When Mg3Zn2STe4 in R3m is calculated with PET-OMAD-S (machine-learned potential), the elastic constant C44 is 11.75 GPa, the Poisson's ratio (Hill average) is 0.348, the longitudinal speed of sound in a polycrystal is 3.743 km/s, the transverse speed of sound in a polycrystal is 1.808 km/s and the elastic Debye temperature is 196.9 K.